formula; space group; case; functional; remark; ε(0/−2) − E_v [eV]; E_c − ε(0/−2) [eV]
K₂Te₃ (potassium telluride); Pnma; tellurium vacancy defect, site 4c at 0.24 0.25 0.79; r2SCAN+rVV10 with HSE06 band edges; further charges may be stable; 1.03; 0.23